DFT results

Au2ZnSnO4 (space group P-3m1, no. 164) by MACE-MPA-0 (machine-learned potential) -> formation enthalpy -0.87 eV/atom
ordered Ga0.625Al0.375N (space group Cm, no. 8), ordered Cm structure with 58% unlike-atom pairs by GGA-PBE -> formation enthalpy -0.82 eV/atom
Sr2TiSnO6 (space group P4/mmm) by GGA-PBEsol -> formation enthalpy -2.75 eV/atom
MgN2 (space group I4/mmm, no. 139) by LDA -> formation enthalpy -0.28 eV/atom